compound	case	theory	remark	result
alpha-quartz GeO2	Si substitutional on Ge paired with a Hf substitutional on Ge, defect charge +1, electron spin 1/2, point symmetry ~C1	DD-PBE0 on HSE06 geometries	HSE06, which gave the structure, may spread the hole too far	net spin on all the Ge atoms 0.00 electrons; net spin on all the Hf atoms -0.01 electrons; net spin on all the O atoms 1.03 electrons; net spin on all the Si atoms -0.02 electrons
gas-phase reaction NbF5 + CH3SH → Nb(CH3S)F4 + HF	-	transition-state theory with Eckart tunneling on ωB97M-V//ωB97X-D3(BJ)	this method missed its lab check on rates	log10 of the rate constant in cm³ molecule⁻¹ s⁻¹ (100 °C, high-pressure limit) -19.7; log10 of the rate constant in cm³ molecule⁻¹ s⁻¹ (200 °C, high-pressure limit) -18.5; log10 of the rate constant in cm³ molecule⁻¹ s⁻¹ (300 °C, high-pressure limit) -17.6; log10 of the rate constant in cm³ molecule⁻¹ s⁻¹ (400 °C, high-pressure limit) -17.0
adsorbate-free W(110)	one impact of a neutral 5 eV Cl atom, incident at 90° to the surface plane, undeflected path 0.87 and 0.84 Å from W atoms at the top and 2.1 Å below it, respectively, target temperature 0 K, depth increasing inward from the highest host atom	r2SCAN molecular dynamics	the total energy wasn't well conserved; one trajectory, not a mean	gain in potential energy (at 57.5 fs) -3.23 eV; gain in potential energy (at 68.4 fs) -2.69 eV; gain in potential energy (at 193.3 fs) -2.31 eV; gain in potential energy (at 318.4 fs) -0.60 eV; gain in potential energy (at 466.5 fs) 0.37 eV; gain in potential energy (at 699.8 fs) 0.45 eV
Co(CH2CHCH2)(CO)3(ads) on (Co,Si)-terminated CoSi(100) with I preadsorbed at 5.1 nm⁻²	surface cell area 1.56 nm²	optB88-vdW//rev-vdW-DF2	the same calculation in rev-vdW-DF2 missed its lab check on clean surfaces	adsorption energy (negative if bound) -0.53 eV
amorphous In-Zn oxide (In:Zn = 5:1)	In atom (bonded to 6 O; 2.73 Å from the defect) at interstitial H (charge +1; as a hydroxyl; nearest metals Zn at 2.5 Å, In at 2.6 Å, In at 2.7 Å, In at 2.9 Å and In at 3.1 Å)	DFT (r2SCAN)	such values missed their lab check, which had only other elements; a learned potential made the glass	quadrupole coupling C_Q of ¹¹⁵In 352 MHz; field-gradient asymmetry η 0.87
SiO2 on (001) silicon (model 3)	added Cl atom (bonded to 1 Si at 2.03 Å; 5.5 Å into the amorphous SiO2 from the interface) at an O dangling bond (backed by one Si) with Cl in place of the O (charge 0; 5.5 Å into the amorphous SiO2 from the interface) in a stack	HSE06 ΔSCF	atoms' shifts narrowly missed their lab check; one small model of the interface	core-level Cl 2p3/2 binding energy (from the valence band maximum of Si, calibrated to one measured line) 199.54 eV
(2×1)-reconstructed Si(100) surface with each dimer atom capped by a single H	band of the rock of CH3 bonded to C (mixed with the rock of CH2 bonded to two C; rock of CH2 bonded to C and Si; one mode per cell) at the reacting site after the step Si-H* + Si(nPr)(OMe)3 → Si-Si(nPr)(OMe)2* + MeOH, cell area 1.2 nm²	r2SCAN+rVV10	the product may have lower forms	share of the named motion in the band 24 %
amorphous In-Zn mixed oxide with a molar In-to-Zn ratio of 1:2	Zn atom (bonded to 4 O; 3.59 Å from the defect) at interstitial H (charge -1; as a hydroxyl; nearest metals Zn at 2.3 Å, Zn at 2.4 Å, In at 2.8 Å, Zn at 3.0 Å and In at 3.0 Å)	DFT (r2SCAN)	not checked against measurements; a learned potential made the glass; it may ionize in a larger cell; metals trap two of the electrons, and in HSE06 such forms are almost never as stable as charge +1; without the cell's charged background, about 0.2 eV higher per unit of positive charge; with the core hole its sign may differ	initial-state Zn 1s binding-energy shift (relative to its element's mean in the defect-free film) -0.22 eV; initial-state Zn 1s binding-energy shift (relative to the same atom without the defect) -0.01 eV
reaction of H2O2 with Sc(OH)2(H2O)–OSc(OH)2(H2O) (model compound for Sc2O3) in water that cleaves the Sc–O linkage but not the reagent's O–O bond	explicit solvation by 3 extra H2O, etchant conc. 1 M, alternate mechanism to the lowest found, via initial addition of the new ligand to the metal	PBE0-D3(BJ)/SMD//B3LYP-D4	this method missed its lab check; the metal has fewer neighbors than in many solids, so may react far more easily than its film; the metal may hold too few waters; ωB97M-V's barriers on metals are below measured ones; forms with a further bridge, which can be much lower, were left out	Gibbs energy barrier at 25 °C (largest rise from the reactants or any minimum reached first) 52.2 kJ/mol
α-cristobalite SiO2(101) with 4.9 single silanols per nm²	reaction O-SiH2Me* + H2O → O-SiHMe(OH)* + H2 (co-reactant's ligand exchange; following O-H* + SiH3Me → O-SiH2Me* + H2; the grafted Si is bonded to one O of the surface), 1.63 nm² cell	transition-state theory on RPBE//r2SCAN+rVV10	r2SCAN+rVV10 missed its lab check on barriers	log10 of the rate of crossing the barrier in s⁻¹ (from the gas at 1 Torr, per free site, 100 °C) -15.0; log10 of the rate of crossing the barrier in s⁻¹ (from the gas at 1 Torr, per free site, 200 °C) -11.9; log10 of the rate of crossing the barrier in s⁻¹ (from the gas at 1 Torr, per free site, 300 °C) -9.9; log10 of the rate of crossing the barrier in s⁻¹ (from the gas at 1 Torr, per free site, 400 °C) -8.4; log10 of the rate constant of crossing the barrier in s⁻¹ (from the adsorbed state, 100 °C) -7.5; log10 of the rate constant of crossing the barrier in s⁻¹ (from the adsorbed state, 200 °C) -3.9
Mn atom inserted into amorphous HfSiO4	charge state +2, EF at midgap, averaged over the lowest-energy site of each cell	DD-PBE0 on r2SCAN geometries	not checked against measurements; a learned potential made the glass	solution energy (against a free Mn atom) -4.48 eV
splitting in aqueous solution, by the F⁻ anion with the NH4⁺ cation, of the Si–N bond in the Si(NHSiH3)F2-NHSiH3 cluster used to model silicon nitride	+3 explicit H2O, [etchant] = 1 mol/L, preassociated, alternative path 2 (not the lowest), associative	PBE0-D3(BJ)/SMD//B3LYP-D4	this method missed its lab check; ωB97M-V's Si-N barriers are far below those from measured etch rates	Gibbs energy barrier at 25 °C (largest rise from the reactants or any minimum reached first) 54.9 kJ/mol